Computed values

compound & space group & system & method & remark & result \\
\hline
gold adatom on free-standing single-layer 1T-ZrSe2 & - & - & HSE06 & not checked against measurements & binding energy of the free neutral atom to the sheet (positive if bound) 1.27 eV \\
gas-phase reaction Al(dmap)(CH3)2 → Al(CH3N(CH3)CH2CH(CH2)O)(CH3) + CH4 & - & dmap: 1-dimethylamino-2-propoxide & ωB97M-V//PBE0-D3(BJ) & this method missed its lab check on main-group barriers & ΔH‡(298 K), single step 279.2 kJ/mol \\
Hf2Pd & I4/mmm & - & RPBE + Boltzmann transport with electron-phonon scattering & the same calculation in r2SCAN missed its lab check & electrical resistivity due to phonon scattering at 295 K, current along a 17.8 μΩ·cm; electron-phonon resistivity at 295 K along [001] 20.7 μΩ·cm; phonon-limited electrical resistivity at 295 K from the direction-averaged conductivity 18.7 μΩ·cm; electron mean free path at 295 K, ρλ/ρ_ph 6.64 nm \\
Ir & Fm-3m & exchange of a solute Mo atom with a neighboring Ir vacancy, migration path of 2.72 Å, initial-to-final site vector (0, 0.5, 0.5) in crystal coordinates & PBEsol & not checked against measurements; not relaxed in its magnetic state & energy barrier E_b 2.94 eV \\
single gas-phase pair of neutral Be and W atoms & - & lowest-lying state found, central collision (b = 0), energy in the centre-of-mass frame & scalar-relativistic ωB97M-V & not checked against measurements & closest-approach distance at 300 eV 0.579 angstrom; closest-approach distance at 1000 eV 0.3864 angstrom; closest-approach distance at 3000 eV 0.2472 angstrom \\
regular Si-O bond near the interface of Si4O5N2 on Si(001) & - & 0.7 Å into the Si from interface 1, total charge 0, reaction: Si-O + H2 → Si-H + H-O & r2SCAN + harmonic transition-state theory & one path at one site in one model; only H's modes are counted; no tunnelling; not checked against measurements & KIE (k_H/k_D) of the forward reaction at 125 °C 1.6; KIE (k_H/k_D) of the forward reaction at 400 °C 1.6; ratio of reverse rate constants for H and D, k_r(H)/k_r(D), at 125 °C 2.8; ratio of reverse rate constants for H and D, k_r(H)/k_r(D), at 400 °C 1.9 \\
gaseous Sb(NH2)2⁺ & - & singlet, cation of: diamidoantimony & ωB97X-D3(BJ) & - & central atom–ligand distance d(Sb–N) 1.926 angstrom; N-Sb-N bond angle 97 deg \\
the reaction ZrI4* + SiCl3* → ZrI3* + SiCl3I* on Si-terminated ZrSi2(021) (axes c < a < b) & - & - & harmonic transition-state theory on r2SCAN+rVV10//rev-vdW-DF2 & the same calculation in rev-vdW-DF2 missed its lab check on barriers; close to its periodic image, so may depend on the cell's size & log10 of the forward rate constant in s⁻¹ at 200 °C, per site at unit coverages 1.6; log10 of the forward rate constant in s⁻¹ at 300 °C, per site at unit coverages 3.7; log10 of the forward rate constant in s⁻¹ at 400 °C, per site at unit coverages 5.2 \\